DFT results

formula & space group & system & method & result \\
\hline
Ge3 Li3 Lu2 Pt3 Sc1 & #44 & - & r²SCAN & lowest zone-center optical phonon frequency (negative if imaginary) 59.03 cm-1 \\
Zn2ScAl3O8 & R-3m & - & r2SCAN+D3(BJ)-ATM & lowest zone-center optical phonon frequency (negative if imaginary) 173.5 cm-1; ⟨ε∞⟩ 3.503; n_avg (long-wavelength limit, mean over directions) 1.872; double refraction (ne − no) 0.069 \\
cubic double perovskite Cs2InBiCl6 & - & - & WC & lowest zone-center optical phonon frequency (negative if imaginary) -38.87 cm-1 \\
ottemannite tin sesquisulfide & - & -1.5% biaxial strain in the (001) plane & rVV10 & lowest zone-center optical phonon frequency (negative if imaginary) 32.45 cm-1 \\
O6 Pb1 S1 Sr1 & #149 & - & HISS+SOC & lowest zone-center optical phonon frequency (negative if imaginary) 88.80 cm-1 \\
Zn4S3Se & Pmn21 & - & PBEsol & lowest zone-center optical phonon frequency (negative if imaginary) 60.47 cm-1 \\
C1 Ge4 & #160 & +3% biaxial strain in the (0001) plane & PBEsol & lowest zone-center optical phonon frequency (negative if imaginary) 49.40 cm-1 \\
Ga1 S4 Sr1 Tl1 & #125 & - & HSE06 & lowest zone-center optical phonon frequency (negative if imaginary) 40.09 cm-1 \\
Lu5 N4 & #166 & - & rVV10 & lowest zone-center optical phonon frequency (negative if imaginary) 49.08 cm-1 \\
S2 Se2 Sn1 Ti1 & #44 & - & PET-OMAD-S (machine-learned potential) & lowest zone-center optical phonon frequency (negative if imaginary) 33.85 cm-1 \\
hafnium disulfide & #166 & at 1 GPa & rev-vdW-DF2 & lowest zone-center optical phonon frequency (negative if imaginary) 144.6 cm-1 \\
Al6P5As & C222 & +0.8% uniaxial strain along [010] & PBEsol & lowest zone-center optical phonon frequency (negative if imaginary) 107.3 cm-1; directionally averaged lattice thermal conductivity κL at room temperature 39.22 W/mK; direction-averaged lattice contribution to the thermal conductivity at room temperature with every element isotopically pure 39.22 W/mK \\
CoBiS4 & C2/m & - & vdW-DF2 & lowest zone-center optical phonon frequency (negative if imaginary) 81.00 cm-1 \\
Na2LaBiS4 & P2/m & - & r2SCAN+D4 & lowest zone-center optical phonon frequency (negative if imaginary) 43.72 cm-1; ⟨ε∞⟩ 6.007; n_avg (long-wavelength limit, mean over directions) 2.451 \\
ordered Cs2Se0.5S2.5 & #8 & on the lattice of Fr4SeS5 & PBEsol & lowest zone-center optical phonon frequency (negative if imaginary) 27.23 cm-1 \\
double perovskite MgLa2GeO6 & - & at 15 GPa & r²SCAN & lowest zone-center optical phonon frequency (negative if imaginary) 46.20 cm-1 \\
La1 Mo2 N6 Y1 & #38 & -2.25% biaxial strain in the (010) plane, other dimensions held & r²SCAN & lowest zone-center optical phonon frequency (negative if imaginary) 87.37 cm-1 \\
Co1 Ir1 Nb1 & #194 & at 8 GPa & HSE06 & lowest zone-center optical phonon frequency (negative if imaginary) 130.8 cm-1 \\
Li4 Mg1 P2 & #136 & - & r²SCAN & lowest zone-center optical phonon frequency (negative if imaginary) -57.71 cm-1 \\
K3 Na1 O10 Te4 & #6 & - & MACE-MPA-0+D3(BJ) (machine-learned potential) & lowest zone-center optical phonon frequency (negative if imaginary) -92.05 cm-1 \\
Ba3PtAu2Sb3 & R32 & - & PET-OMat-S (machine-learned potential) & lowest zone-center optical phonon frequency (negative if imaginary) 43.10 cm-1 \\
Cu1 Ru1 Ti2 & #123 & - & HSE06 & lowest zone-center optical phonon frequency (negative if imaginary) 97.63 cm-1 \\
NiPt2Au9 & C2/m & +3% biaxial strain in the (001) plane & EAM (force field) & lowest zone-center optical phonon frequency (negative if imaginary) 40.41 cm-1 \\
As4 Ga2 Si1 Zn1 & #121 & -1% biaxial strain in the (100) plane & PET-OMAD-S (machine-learned potential) & lowest zone-center optical phonon frequency (negative if imaginary) 71.69 cm-1 \\